First-principles data

According to GGA-PBEsol, In2N7Sc4Y in R3m, No. 160 (-3% biaxial (11-20) strain at constant perpendicular cell length) has a ⟨dNN⟩ of 2.205 Å, a shortest Y–neighbor distance in the first coordination shell of 2.284 Å and a longest Y bond length in the first coordination shell of 2.327 Å.